Calculated properties

PET-MAD-S 1.6 (machine-learned potential) gives Fr2HfF6 (francium hafnium fluoride) (P-3m1) a Voigt–Reuss–Hill shear modulus of 9.24 GPa, a Hill-averaged Young's modulus of 23.92 GPa, a C11 of 35.30 GPa, a C12 of 17.30 GPa, a C13 of 14.26 GPa and a C33 of 20.66 GPa.

SevenNet-0 (machine-learned potential) predicts that MgZn2Ge3As6 (C2) has a Voigt–Reuss–Hill shear modulus of 16.22 GPa, a Hill-averaged Young's modulus of 44.37 GPa, a Poisson's ratio (Voigt–Reuss–Hill average) of 0.367, an isotropic aggregate VP of 4.061 km/s, a shear sound speed (polycrystalline) of 1.859 km/s and an elastic Debye temperature θD of 215.5 K.

PBEsol predicts that Cu2HgIn2Se5 (copper mercury indium selenide) (Cm) has a Voigt–Reuss–Hill shear modulus of 20.44 GPa, a Hill-averaged Young's modulus of 55.07 GPa, a maximum zone-centre phonon frequency ω_max of the modelled cell of 219.5 cm⁻¹, a Poisson's ratio (Voigt–Reuss–Hill average) of 0.347, an isotropic aggregate VP of 3.716 km/s and a shear sound speed (polycrystalline) of 1.796 km/s.

MACE-MPA-0 (machine-learned potential) predicts that Mo2RuNi intermetallic (Pmm2) has a Voigt–Reuss–Hill shear modulus of 69.78 GPa, a Hill-averaged Young's modulus of 190.8 GPa, an energy relative to the P4/mmm phase of 18.48 meV atom⁻¹, a Poisson's ratio (Voigt–Reuss–Hill average) of 0.367, an isotropic aggregate VP of 5.644 km/s and a shear sound speed (polycrystalline) of 2.586 km/s.

rigid-ion Morse (force field) predicts that ZnSiO3 (Amm2) has a Voigt–Reuss–Hill shear modulus of 55.49 GPa, a Hill-averaged Young's modulus of 143.6 GPa, a Poisson's ratio (Voigt–Reuss–Hill average) of 0.294, an isotropic aggregate VP of 7.155 km/s, a shear sound speed (polycrystalline) of 3.867 km/s and an elastic Debye temperature θD of 551.3 K.

PBEsol gives ordered K0.5Rb1.5Se0.5Te0.5 (R3m) a Voigt–Reuss–Hill shear modulus of 6.01 GPa, a Hill-averaged Young's modulus of 15.81 GPa, a maximum zone-centre phonon frequency ω_max of the modelled cell of 110.8 cm⁻¹, a formation energy referenced to the R-3m phases of Rb4SeTe and K4SeTe of 8.817 meV atom⁻¹, a Poisson's ratio (Voigt–Reuss–Hill average) of 0.315 and an isotropic aggregate VP of 2.676 km/s.

PBEsol gives In3Ga3Sb2As4 (Cm) a Voigt–Reuss–Hill shear modulus of 28.81 GPa, a Hill-averaged Young's modulus of 73.55 GPa, a maximum zone-centre phonon frequency ω_max of the modelled cell of 242.8 cm⁻¹, a Poisson's ratio (Voigt–Reuss–Hill average) of 0.276, a theoretical Vickers hardness (Hv, empirical model) of 4.350 GPa and an isotropic aggregate VP of 4.088 km/s.

MACE-MPA-0+D3(BJ) (machine-learned potential) gives Ba2SbAsO6 (Fm-3m) a Voigt–Reuss–Hill shear modulus of 58.49 GPa, a Hill-averaged Young's modulus of 152.2 GPa, a maximum zone-centre phonon frequency ω_max of the modelled cell of 394.0 cm⁻¹, a Poisson's ratio (Voigt–Reuss–Hill average) of 0.301, an isotropic aggregate VP of 5.620 km/s and a shear sound speed (polycrystalline) of 2.998 km/s.

PET-OMAD-S (machine-learned potential) predicts that Cd2Sn2AsP2Sb (C2) has a Voigt–Reuss–Hill shear modulus of 23.04 GPa, a Hill-averaged Young's modulus of 60.43 GPa, a maximum zone-centre phonon frequency ω_max of the modelled cell of 310.2 cm⁻¹, a formation energy referenced to the C2 phases of Cd2Sn2As3Sb and Cd2Sn2P3Sb of 4.801 meV atom⁻¹, a Poisson's ratio (Voigt–Reuss–Hill average) of 0.312 and an isotropic aggregate VP of 3.956 km/s.

MACE-MPA-0 (machine-learned potential) gives Nb4Mo3Ru intermetallic (Pmmm) a Voigt–Reuss–Hill shear modulus of 93.66 GPa, a Hill-averaged Young's modulus of 250.4 GPa, a Poisson's ratio (Voigt–Reuss–Hill average) of 0.337, an isotropic aggregate VP of 6.340 km/s, a shear sound speed (polycrystalline) of 3.146 km/s and an elastic Debye temperature θD of 411.4 K.

Stillinger-Weber (force field) predicts that Hg6S2TeSe3 (P1) has a Voigt–Reuss–Hill shear modulus of 19.41 GPa, a Hill-averaged Young's modulus of 52.07 GPa, a maximum zone-centre phonon frequency ω_max of the modelled cell of 335.0 cm⁻¹, a formation energy referenced to the Cc phases of Hg3SSe2 and Hg3STe2 of 3.393 meV atom⁻¹, a Poisson's ratio (Voigt–Reuss–Hill average) of 0.342 and an isotropic aggregate VP of 3.158 km/s.

MACE-MPA-0 (machine-learned potential) gives GaGeBi (R-3m) a Voigt–Reuss–Hill shear modulus of 12.70 GPa, a Hill-averaged Young's modulus of 34.53 GPa, a C11 of 54.00 GPa, a C12 of 30.70 GPa, a C13 of 32.04 GPa and a C33 of 77.05 GPa.

PET-MAD-S 1.6 (machine-learned potential) predicts that AgInAt4 (I-4) has a Voigt–Reuss–Hill shear modulus of 4.28 GPa, a Hill-averaged Young's modulus of 11.24 GPa, a C11 of 13.79 GPa, a C12 of 5.20 GPa, a C13 of 10.41 GPa and a C33 of 15.74 GPa.

PBEsol gives ordered In0.4Al0.4Ga0.2Sb0.8As0.2 (Imm2) a Voigt–Reuss–Hill shear modulus of 26.37 GPa, a Hill-averaged Young's modulus of 67.38 GPa, a Poisson's ratio (Voigt–Reuss–Hill average) of 0.278, a theoretical Vickers hardness (Hv, empirical model) of 3.981 GPa, an isotropic aggregate VP of 4.102 km/s and a shear sound speed (polycrystalline) of 2.275 km/s.

PBEsol predicts that Li4Sr3SnGeN6 (Cm) has a Voigt–Reuss–Hill shear modulus of 47.65 GPa, a Hill-averaged Young's modulus of 119.7 GPa, a maximum zone-centre phonon frequency ω_max of the modelled cell of 727.0 cm⁻¹, a Poisson's ratio (Voigt–Reuss–Hill average) of 0.256, an isotropic aggregate VP of 5.598 km/s and a shear sound speed (polycrystalline) of 3.208 km/s.

PBEsol predicts that Mg2SiTe4 (I-42m) has a Voigt–Reuss–Hill shear modulus of 8.54 GPa, a Hill-averaged Young's modulus of 22.78 GPa, a C11 of 36.99 GPa, a C12 of 13.19 GPa and a C13 of 20.58 GPa.